Relaxed structures from a DFT study of the gas-phase protolysis In(CH3)(OH)2 + H2O → In(OH)3 + CH4

They can include metastable forms and fragments. Learned potentials proposed many of the starting structures.

The reactants' complex (1 C, 7 H, 1 In and 3 O atoms, singlet), relaxed in ωB97X-D3(BJ):
12
pbc="F F F"
In -0.202 -0.126 -0.251
C -0.696 -1.661 1.123
H 0.166 -2.328 1.257
H -0.97 -1.226 2.095
H -1.545 -2.252 0.748
O 1.202 -0.267 -1.707
H 0.911 0.109 -2.544
O -1.211 1.548 -0.727
H -2.098 1.625 -0.364
O 1.49 1.33 0.47
H 1.93 1.09 -0.374
H 1.024 2.16 0.274
